Computed values

Ba4RhO6 (space group #139), Sr on the Ba site (Sr_{Ba}) (6-fold site), 1 in 12 by N12 => mean density of states in a window of roughly ±0.4 eV centred on EF 0.393 states/eV per atom
9R Li (space group #166), (0001) face, 22.3 Å film by DFT-HSE06 (remark: doubtful: it includes the strain energy of another functional's geometry) => specific surface energy 0.49 J/m2